DFT results

Ga4Bi3Sb (space group P-43m) by GGA-PBEsol → formation energy 0.01 eV/atom
Rh₄CoRuMoTa (space group No. 38) by HSE → formation energy -0.32 eV/atom
NiRh₄ (space group No. 87) by r²SCAN → formation energy 0.03 eV/atom
CrK₂FrO₄ (space group No. 121) by r²SCAN → formation energy -1.98 eV/atom
La₅SiTe₄ (space group No. 87) by HSE (remark: doubtful: it includes the strain energy of another functional's geometry) → formation energy -1.68 eV/atom
K₃Sb₂ (space group No. 15) by r2SCAN+rVV10 → formation energy -0.54 eV/atom
AlGa₅Mg₆ (space group No. 71) by GGA-PBEsol → formation energy -0.12 eV/atom
Li₁₆AuCu₃ (space group No. 87) by WC (remark: doubtful: it includes the strain energy of another functional's geometry) → formation energy -0.03 eV/atom
Cu₅Ge (space group No. 12) by SevenNet-0 (machine-learned potential) → formation energy -0.01 eV/atom
AlMoV₂ (space group No. 131) by HSE → formation energy -0.20 eV/atom
LiRbTeCl₆ (space group No. 149) by r²SCAN → formation energy -1.38 eV/atom
Zn₃AuPdNi (space group No. 139) by DFT-LDA (remark: doubtful: it includes the strain energy of another functional's geometry) → formation energy -0.34 eV/atom
VZr₂Se₆ (space group No. 12) by vdW-DF2 → formation energy -1.09 eV/atom
HgCd₄SeTe₄ (space group No. 82) by DFT-LDA (remark: doubtful: it includes the strain energy of another functional's geometry) → formation energy -0.33 eV/atom
Au₂SrP (space group No. 119) by BEEF-vdW → formation energy -0.63 eV/atom
BaSrTe2 (space group P4/mmm) by GGA-PBEsol → formation energy -1.74 eV/atom
21R-SiC (space group R3m) by r2SCAN+D4 → formation energy -0.38 eV/atom; vs expt.: SiC (phase not stated): formation enthalpy -15 kcal/mol (298 K)
Co5IrCu2Al6 (space group Pm) by HSE (remark: doubtful: it includes the strain energy of another functional's geometry) → formation energy -0.17 eV/atom
Zn₆Zr₅Y (space group No. 71) by GGA-PBEsol → formation energy -0.28 eV/atom
PbAt₂ (space group No. 186) by rVV10 → formation energy -0.69 eV/atom
SnPbSTe (space group No. 11) by GGA-PBEsol → formation energy -0.40 eV/atom
PbSn₃Cu₂ (space group No. 224) by r2SCAN+SOC → formation energy 0.14 eV/atom
VYN₂ (space group No. 194) by r²SCAN → formation energy -1.42 eV/atom
VTi₂Se₆ (space group No. 12), 2D sheet, 1 monolayer by optB88-vdW (remark: doubtful: it includes the strain energy of another functional's geometry) → formation energy -0.96 eV/atom